With r²SCAN+rVV10, we obtain for MnCrS$_4$ in P2/m a N(E$_F$) of 0.36 per eV per atom.